{"compound": "Ag2CdSiSe4", "space_group": "I-42m", "method": "PBEsol", "Hill-averaged shear modulus GH [GPa]": 15.54, "modulus of elasticity (Hill average) [GPa]": 42.83, "C11 [GPa]": 71.41, "C12 [GPa]": 52.02, "C13 [GPa]": 51.85}
{"compound": "SnPbMg2Se2Te2", "space_group": "P3m1", "method": "WC", "atomic volume [Å^3/atom]": 31}
{"compound": "Ba2RuZnO6", "space_group": "I4/mmm", "system": "at the lattice parameters of Sr2RuZnO6", "method": "r2SCAN+D3(BJ)-ATM", "density of states within about 0.2 eV of the Fermi energy [states/eV per atom]": 0.477, "spin polarisation near the Fermi level [%]": 100, "maximum local spin moment [μB]": 1.146}
{"compound": "C34H20F4O2", "space_group": "P-1", "system": "external pressure of 3 GPa", "method": "HSE06+D3(BJ)", "theoretical bandgap [eV]": 1.6}
{"compound": "Co5Al", "space_group": "P-62m", "system": "biaxially strained by -1% in the (0001) plane", "method": "LDA", "atomic volume [Å^3/atom]": 10}
{"compound": "FePd4Au", "space_group": "Pmmm", "system": "parallel spin alignment", "method": "r2SCAN", "atomic volume [Å^3/atom]": 15}
{"compound": "CaNi2Sb2O4Se2", "space_group": "I4/mmm", "system": "under uniaxial strain of +2.4% in the [110] direction", "method": "LDA", "density of states within about 0.4 eV of the Fermi energy [states/eV per atom]": 0.485}
{"compound": "CdAl2Te4", "space_group": "P-42m", "system": "on the lattice of ZnAl2Te4", "method": "LDA", "theoretical bandgap [eV]": 1.3}
{"compound": "IrCu4Ag", "space_group": "P3m1", "system": "+3% uniaxial strain along [11-20], other dimensions held", "method": "r2SCAN+SOC", "remark": "doubtful: the average over energy may be far from the value at the Fermi level itself, and can even change the other way", "density of states within about 0.2 eV of the Fermi energy [states/eV per atom]": 0.481}
{"compound": "Pd2F5", "space_group": "C2/c", "method": "PBEsol", "formation energy per atom [eV/atom]": -1.2}
{"compound": "AgTaI6", "space_group": "C2/m", "method": "HSE06+D3", "theoretical bandgap [eV]": 0.9}
{"compound": "Li7NbO6", "space_group": "R3", "system": "+2% equibiaxial strain in (11-20), other strain components zero", "method": "PBEsol", "theoretical bandgap [eV]": 3.8}